First-principles data

crystal  system  theory  remark  result
cyclo[C(CH3)CH2CH2CH2CH2]* → cyclo[C(CH3)CH2CH2CH2CH]* + H* on Ir(100)  -  harmonic transition-state theory on RPBE//rev-vdW-DF2  -  log10 k_fwd (s⁻¹) at 200 °C 10.2; log10 k_fwd (s⁻¹) at 300 °C 10.7; log10 k_fwd (s⁻¹) at 400 °C 11.0; common logarithm of the rate constant of the back reaction in s⁻¹ per site, at 300 °C and unit coverages 5.5
reaction acac* → CH3C(CH)O* + CH3CO* on Al/Ru-terminated RuAl(110)  acac: acetylacetonate  harmonic transition-state theory on rev-vdW-DF2  this method missed its lab check on barriers  log10 k_fwd (s⁻¹) at 200 °C 6.1; log10 k_fwd (s⁻¹) at 300 °C 7.4; log10 k_fwd (s⁻¹) at 400 °C 8.3; common logarithm of the rate constant of the back reaction in s⁻¹ per site, at 300 °C and unit coverages 2.9
the reaction HCHO* → CH2* + O* on Mo(110) precovered with 1.1 PhMe per nm²  1.75 nm² cell  harmonic transition-state theory on optB88-vdW//rev-vdW-DF2  the same calculation in rev-vdW-DF2 missed its lab check on clean surfaces' barriers  log10 k_fwd (s⁻¹) at 200 °C 9.5; log10 k_fwd (s⁻¹) at 300 °C 10.2; log10 k_fwd (s⁻¹) at 400 °C 10.6; common logarithm of the rate constant of the back reaction in s⁻¹ per site, at 300 °C and unit coverages -4.5
reaction Ni(iPr-dad)2* → Ni(CH3CH(CH2)NCHCHNCH(CH3)CH3)(iPr-dad)* + H* on Al-terminated NiAl(100)  iPr-dad: 1,4-diisopropyl-1,4-diazabutadiene  harmonic transition-state theory on RPBE//rev-vdW-DF2  -  log10 k_fwd (s⁻¹) at 200 °C 1.8; log10 k_fwd (s⁻¹) at 300 °C 3.8; log10 k_fwd (s⁻¹) at 400 °C 5.1; common logarithm of the rate constant of the back reaction in s⁻¹ per site, at 300 °C and unit coverages -25.6; log10 of the fraction of gas-phase collisions with the surface that lead to reaction at 300 °C -16.7
decomposition of SiCl4* to SiCl3* + Cl* over Co/Si-terminated CoSi(100) in the presence of coadsorbed PF3 (3.4 nm⁻²)  slab area 1.17 × 10⁻¹⁴ cm² per cell  harmonic transition-state theory on RPBE//rev-vdW-DF2  DFT didn't follow the whole path; may be too fast, as any rise to the separated fragments isn't counted; the reactant is unbound in this method, so this means little  log10 k_fwd (s⁻¹) at 200 °C 1.4; log10 k_fwd (s⁻¹) at 300 °C 3.2; log10 k_fwd (s⁻¹) at 400 °C 4.5
surface reaction CH3OH* → CH2OH* + H* over Rh(111) in the presence of 1.3 adsorbed acac groups per nm²  1.57 nm² cell, acac: acetylacetonate  harmonic transition-state theory on RPBE//rev-vdW-DF2  -  log10 k_fwd (s⁻¹) at 200 °C 4.0; log10 k_fwd (s⁻¹) at 300 °C 5.4; log10 k_fwd (s⁻¹) at 400 °C 6.5; common logarithm of the rate constant of the back reaction in s⁻¹ per site, at 300 °C and unit coverages 6.6
decomposition of surface-bound Mo(PF3)6 to surface-bound Mo(PF3)5 and PF3 on silicon-terminated Mo5Si3(110)  -  harmonic transition-state theory on optB88-vdW//rev-vdW-DF2  the same calculation in rev-vdW-DF2 missed its lab check on barriers  log10 k_fwd (s⁻¹) at 200 °C 0.4; log10 k_fwd (s⁻¹) at 300 °C 2.7; log10 k_fwd (s⁻¹) at 400 °C 4.3; common logarithm of the rate constant of the back reaction in s⁻¹ per site, at 300 °C and unit coverages -3.4; log10 of the fraction of gas-phase collisions with the surface that lead to reaction at 300 °C -9.4
reaction Ru(CH2CHCH2)2(cod)* + O* → Ru(CH2CHCH2)(CH2CHCH)(cod)* + OH* on Ru(0001) precovered with 7.5 O per nm²  1.59 nm² cell, cod: 1,5-cyclooctadiene  harmonic transition-state theory on RPBE//rev-vdW-DF2  may be too fast, as any rise to the separated fragments isn't counted  log10 k_fwd (s⁻¹ per site, unit coverages) at 200 °C -1.0; log10 k_fwd (s⁻¹ per site, unit coverages) at 300 °C 1.3; log10 k_fwd (s⁻¹ per site, unit coverages) at 400 °C 3.0